First-principles data

## Ag3CuZn4Ge2Si2Te12 [P1]
MPB, on r2SCAN with the gap of HSE06 results
smallest centre-to-centre separation of a waveguide pair at λ = 1550 nm: 1194 nm